1. tungstenite (WS2) (space group P63/mmc, no. 194), complex of a vacancy on the tungsten sublattice and carbon replacing sulfur (V_W–C_S), 2H polytype, at the measured lattice, charge 0, C1 symmetry, atom: the defect's C, with 3 S and 2 W as neighbours: r2SCAN meta-GGA single-atom spring constant k_max along the stiffest direction with all other atoms clamped 25.9 eV/Å², second-largest eigenvalue of the single-atom Hessian (all other atoms frozen) 22.1 eV/Å², smallest eigenvalue of the on-site force-constant matrix with all other atoms held fixed 9.94 eV/Å²
2. an extra Ta atom in amorphous InGaZnO4, charge +5, mean over cells: r²SCAN+rVV10 on r²SCAN geometries (remark: not checked against measurements; a learned potential made the glass; a saddle is unconfirmed; a lower path may be missing) energy barrier to migrate 10 Å from the most stable site 5.99 eV
3. amorphous indium-gallium oxide (1:2 In:Ga), Ga atom (bonded to 4 O; to 5 O without the defect; 2.53 Å from the defect) at an O vacancy holding two H (charge +2; as one H on metal and a hydroxyl; the missing O was bonded to 1 In and 2 Ga; nearest metals Ga at 1.9 Å, In at 2.2 Å, Ga at 2.5 Å, Ga at 2.8 Å and Ga at 3.6 Å): LAK on r²SCAN geometries (remark: such values missed their lab check; a learned potential made the glass) gallium-71 quadrupolar coupling C_Q 31.2 MHz
4. clean Si(111)-(2×2) with adatoms, reaction Si2Cl6(g) → SiCl3* + SiCl3* (dissociative adsorption; SiCl3 goes to the Si rest atom and SiCl3 to the Si adatom) at an adatom and the nearest rest atom (bare Si and bare Si), A = 1.54 nm² per surface cell: r²SCAN+rVV10 ΔE_ZPE of the product state, referenced to the separated reactants 0.05 eV
5. trivalent carbon defect bonded to three silicon atoms near the interface of SiO2 on the polar faces of 4H-SiC, 0.8 Å into the 4H-SiC from interface 2, the C face, (000-1), of 4H-SiC against SiO2, total charge +1, reaction: C-H → bare C + H on a nearby anion: HSE06 hybrid DFT (remark: one path at one site in one model; this method missed its lab check) energy of the transition state relative to the neutral passivated site alone and a hole at the valence edge of 4H-SiC 2.25 eV
6. Be-Sn codoped zincblende AlN with 8.33% and 8.33% of the cations replaced, respectively, fully relaxed, single Al40Be4Sn4N48 SQS: r2SCAN meta-GGA (remark: not checked against measurements) unit-cell dimension a 4.389 Å
7. one Mo adatom on 0.25 ML I/Ru(0001): r²SCAN+rVV10 (remark: the slab's magnetism may be an artefact; the added element's arrangement is assumed) shortest distance to an Ru atom at the most stable adsorption site 2.28 Å, z_ad − z_top(clean) at the lowest-energy site -0.53 Å, Bader charge at the most stable site 0.55 e, size of the adatom's Hirshfeld spin moment at its lowest-energy binding site 0.00 μB
8. amorphous gallium-zinc oxide (5:1 Ga:Zn), O atom (bonded to 2 Ga and 1 Zn; 2.74 Å from the defect) at interstitial H (charge -1; as a hydroxyl; nearest metals Ga at 2.5 Å, Ga at 2.5 Å, Ga at 2.5 Å, Zn at 2.6 Å and Ga at 3.2 Å): LAK on r²SCAN geometries (remark: such values missed their lab check; a learned potential made the glass; metals trap two of the electrons) ¹⁷O quadrupolar coupling constant C_Q 5.15 MHz
9. TiB2 (space group P6/mmm, no. 191), vanadium replacing titanium, chemical-potential range limited by precipitation of the pure elements or by vacancies forming spontaneously, without other compounds as competing phases: PBEsol on r²SCAN geometries (remark: not checked against measurements; may not be converged with the cell's size) dissolution energy of V from bulk V (Ti-rich) 1.02 eV, dissolution energy of V from bulk V (B-rich) -2.36 eV
10. wurtzite GaN with Sr on 12.5% of the cation sites and Sn on 12.5% of the cation sites, stress-free, one quasi-random Ga36Sr6Sn6N48 cell, uniform polarization reversal through the layered hexagonal structure: r²SCAN+rVV10 volume per cation at the transition state 25.01 Å^3, c/a ratio in the transition-state geometry 1.389, computed energy gap (at the transition state) 0.65 eV
11. wurtzite GaN (space group P63mc), Sc on Ga's site next to interstitial F, charge 0, spin 1/2, about Cs symmetry, nucleus: Ga with 4 N at 1.95 to 1.96 Å, 2.7 Å from the atom with the most spin: PBEsol on HSE06 geometries (remark: this charge is never the stable one) nuclear quadrupole coupling constant (NQCC) of gallium-69 3.91 MHz, site spin magnetisation (Voronoi-cell integration) 0.001 electrons
12. SiO2 on Si0.75Ge0.25(001) strained to Si, Si dangling bond (backed by two Si and one Ge, a centre of the Pb family) near the interface, 0.9 Å into the Si0.75Ge0.25 from interface 1, total charge 0, reaction: Si• + H2S → Si-SH + H: r2SCAN meta-GGA (remark: one path at one site in one model; the released atom ends up bonded, not free; only H's modes are counted, with one too many at the saddle; not checked against measurements) ZPE correction to the forward barrier (H) -0.097 eV, ΔE_ZPE‡ (forward, D) -0.069 eV, zero-point energy correction to the reverse barrier for hydrogen -0.075 eV, ΔZPE of the reverse barrier with deuterium -0.053 eV, zero-point energy contribution to ΔE of reaction, with hydrogen -0.022 eV, ΔZPE of reaction for D -0.015 eV
13. a-SiO2 with one OH per six Si and one extra Sn atom, q = +1, E_F = E_g/2 above the VBM, average of the lowest-energy sites of all cells: HSE06 on r²SCAN geometries (remark: not checked against measurements; the glass is a bond-switching model) solution energy relative to an isolated Sn atom -1.45 eV
14. clean W(110), Ti atom (in C4H12N2Ti; bonded to 2 N, and to 3 W of the surface) of the adsorbed product of the step Ti(NMe2)3* → Ti(NMe2)2* + NMe2* (earlier: Ti(NMe2)4 dissociates at its bond to NMe2), adsorbed at an areal density of 0.88/nm²: RPBE ΔSCF on r²SCAN+rVV10 geometries (remark: its lab check passed, but had no case like this; its calibration, in a metal, may not carry over; the product may have lower forms; less sure for a transition metal in a compound) BE(Ti 2p3/2) relative to the Fermi edge with single-line experimental calibration 454.04 eV
15. amorphous In-Ga-Zn-O (In:Ga:Zn = 3:1:2), O atom (neighbours Ga at 1.81 Å (which has 4 O), Zn at 2.00 Å (4 O), In at 2.22 Å (6 O)), defect-free, melt-quenched sample 5, broadened by 1 eV, energy scale aligned to the experimental peak of ZnO: r²SCAN with half a core hole (remark: not checked against measurements; a learned potential made the glass) cross section at the 1st of 3 maxima in the O K-edge NEXAFS spectrum 0.93 Mb, O K-edge XANES peak height (absolute cross section, 2nd of 3 peaks) 1.00 Mb, σ_abs at the 3rd of 3 O K-edge peaks 0.60 Mb
16. hydroxylated α-Al2O3(0001), with 15.3 bridging OH per nm², band of the antisymmetric deformation of CH3 bonded to C (mixed with the scissor of CH2 bonded to C and Ru; C-C stretch of C bonded to three C and Ru; 6 modes per cell) at the reacting site after the step Ru(dmbd)(CO)3 → Ru(dmbd)(CO)2* + CO (dmbd = 2,3-dimethylbutadiene), 1.4 nm² cell: rev-vdW-DF2 (remark: such values missed their lab check in r2SCAN+rVV10; the product may have lower forms) harmonic freq. (intensity-weighted avg.) 1453 1/cm
17. zinc-blende GaAs, tungsten at an interstitial site (W_i), charge +1, spin 1/2, about C3v symmetry, nucleus: As with 4 Ga at 2.46 to 2.50 Å and 1 W at 2.89 Å, 2.89 Å from the atom with the most spin, mean of 3 alike: r²SCAN on HSE06 geometries (remark: the isotropic part lacks core polarization; in a test radical the isotropic part was over 25% off the all-electron value) ⁷⁵As isotropic hyperfine coupling constant a_iso -7.73 MHz, axial component T of the As-75 hyperfine tensor (A∥ = a_iso + 2T) -3.17 MHz
18. second transition state in the aqueous cleavage of the Si-O bond of Si(OH)3-OTi(OH)3 (a cluster model of a silicate of Ti) by H3PO4, 3 further explicit waters, etchant at 1 mol/L, associative path; at this point: Si-O breaks: B3LYP-D4/C-PCM Si-O bond distance (bond to the leaving group) 2.052 Å, modulus of the imaginary frequency ω_i 60 1/cm
19. 4H-SiC (space group P63mc, no. 186), complex of a silicon-on-carbon antisite and a carbon-on-silicon antisite (Si_C–C_Si), 4H polytype, charge +1, spin 1/2, on the hexagonal site of C and the quasi-cubic site of Si, about Cs symmetry, nucleus: C with 4 Si at 1.85 to 1.90 Å, 3.2 Å from the atom with the most spin, mean of 2 alike: PBEsol on HSE06 geometries isotropic ¹³C hyperfine coupling constant 3.61 MHz, ¹³C anisotropic hyperfine parameter b (A∥ = a + 2b) 2.99 MHz, site spin magnetisation (Voronoi-cell integration) 0.026 electrons
20. pyridine adsorbed on Pt(111), with a quarter layer of O in fcc hollows (2×2), adsorbed without dissociation, 0.94/nm²: vdW-DF2 (remark: at best metastable, as a reacted form is lower in r2SCAN+rVV10) d_min(N_ads-Pt_surf) 2.24 Å
21. bare ZrN(100), ordered monolayer of the amine C18H39N (R-NH2 → RNH2*, R = octadecyl): rev-vdW-DF2 (remark: this kind of calculation missed its lab check) surface coverage that minimizes the energy per molecule (out of 3.18, 3.82 and 4.77) 3.82 molecules/nm²
22. sinoite (Si2N2O), vanadium replacing silicon, charge 0, spin 1/2, about C1 symmetry, nucleus: V with 1 O at 1.75 Å and 3 N at 1.84 to 1.85 Å, part of the defect and with the most spin: PBEsol on HSE06 geometries site spin magnetisation (Voronoi-cell integration) 0.906 electrons
23. (100)-oriented LiF surface, ligand transfer F* + BBr3 → Br* + BFBr2, which hands Br to a top Li atom (originally bonded to 5 F), surface area of 1.18 nm² per cell: transition-state theory on ωB97M-V//r²SCAN+rVV10 (remark: r2SCAN+rVV10 missed its lab check on barriers; a lower path may exist; the saddle may be that of another motion) log10 of the rate of passing over the activation barrier in s⁻¹ per available site, gas reactant at 1 Torr, 250 °C 4.0, log10 of the rate of passing over the activation barrier in s⁻¹ per available site, gas reactant at 1 Torr, 350 °C 3.6, log10 k_ads→TS (s⁻¹) at 150 °C, adsorbed state as reactant 6.3, log10 k_ads→TS (s⁻¹) at 250 °C, adsorbed state as reactant 7.5, log10 k_ads→TS (s⁻¹) at 350 °C, adsorbed state as reactant 8.3
24. fluorinated monoclinic HfO2(-111), with 18.3 F per nm², after adding 6.1 HF per nm², one impact of a neutral 25 eV Ar atom, normal incidence, impact parameters 1.12 Å to H (2.2 Å deep) and 0.58 Å to O (2.9 Å deep), slab at 0 K, depth measured from the topmost host atom, positive inward: r²SCAN molecular dynamics (remark: the total energy wasn't well conserved; one trajectory, not a mean) kinetic energy carried by the projectile 307.7 fs into the trajectory 1.81 eV
25. gaseous W(CO)4(PMe3), name: tetracarbonyl(trimethylphosphine)tungsten: binary-encounter-Bethe (BEB) theory on Hartree-Fock orbitals with an ωB97M-V threshold (remark: not checked against measurements) ⟨σ_ion v⟩ for Maxwellian electrons at kT_e = 2 eV 1.9e-15 m³/s, ⟨σ_ion v⟩ for Maxwellian electrons at kT_e = 3 eV 9.4e-15 m³/s, ⟨σ_ion v⟩ for Maxwellian electrons at kT_e = 5 eV 4.4e-14 m³/s, ⟨σ_ion v⟩ for Maxwellian electrons at kT_e = 10 eV 2e-13 m³/s
26. ZnTe (F-43m) with In replacing 1.56% of the Zn atoms (2.8×10²⁰ cm⁻³), neutral dopants in a periodic supercell, lattice constants fixed at the undoped r2SCAN+rVV10 values, without SOC: LAK on r²SCAN geometries (remark: not checked against measurements; one dopant per cell can't show mixed charge states) number of free carriers per dopant atom in the host bands 0.00
27. regular Hf–O bond near the HfO2/Ge(001) interface, 1.8 Å into the amorphous HfO2 from interface 1, the upper (001) face of Ge against HfO2, total charge 0, reaction: among the atoms of Hf-O + HF, a step that breaks O-Hf, O-Hf, O-Hf, O-Hf, Hf-O and O-H and forms O-Hf and O-H: HISS (remark: one path at one site in one model; not checked against measurements) IS energy referenced to the separated reactants, neutral site and gas-phase HF -1.53 eV, formation energy of the final state from the neutral site and gas-phase HF -2.23 eV
28. clean Ta(110), Ta atom (in Cl3Ta; bonded to 3 Cl, and to 4 Ta of the surface) of reacted TaCl5 (split into Cl3Ta (on Ta) and 2 × Cl (on Ta)), adsorbed at an areal density of 0.81/nm²: PBEsol ΔSCF on r²SCAN+rVV10 geometries (remark: not checked against measurements; other products may be lower; less sure for a transition metal in a compound) XPS chemical shift of Ta 4f7/2 vs. Ta bonded to 5 Cl in TaCl5(g) (adsorbate-free surface work function added) -5.55 eV
29. MoSi2 (space group P6222, no. 180), brittle cleavage parallel to the (10-11) crystallographic plane, C40 structure, cut through one atomic plane with its atoms split between the two sides, Si-terminated on both sides: r²SCAN+rVV10 on r²SCAN geometries (remark: not checked against measurements; r2SCAN probably overstates the clean faces' magnetism; treated as a metal, though r2SCAN gives it a small gap) work of cleavage into two relaxed (1×1) surfaces 4.86 J/m²
30. monoclinic ZrO2 (space group P21/c), Ru on Zr's site, charge +1, spin 3/2, about C1 symmetry, nucleus: O with 1 Ru at 2.04 Å and 3 Zr at 2.21 to 2.51 Å, 2.04 Å from the atom with the most spin: DD-PBE0 on HSE06 geometries a_iso(¹⁷O) -3.46 MHz, uniaxial hyperfine constant b of the oxygen-17 nucleus (A∥ = a + 2b) 3.45 MHz, ¹⁷O quadrupole coupling constant -3.69 MHz, site spin magnetisation (Voronoi-cell integration) 0.106 electrons
31. Ti5Si3 (space group P63/mcm), interstitial Cl next to a vacancy of Ti, vacancy on the 6g Ti site: PBEsol + defect scattering theory (remark: not checked against measurements; only the initial slope, as a whole at.% may add far less) orientationally averaged specific residual resistivity (dilute limit) 77.0 μΩ cm per at.%
32. Si dangling bond backed by two O and one Si near the SiO2/Si(001) interface (model 2), 0.9 Å into the amorphous SiO2 from interface 1, total charge 0, reaction: Si-H + H2S → Si-SH + H2: r²SCAN + harmonic transition-state theory (remark: one path at one site in one model; only H's modes are counted; no tunnelling; not checked against measurements) forward H/D kinetic isotope effect at 125 °C 3.3, forward H/D kinetic isotope effect at 400 °C 2.2, hydrogen/deuterium rate ratio of the back reaction at 125 °C 3.2, hydrogen/deuterium rate ratio of the back reaction at 400 °C 2.4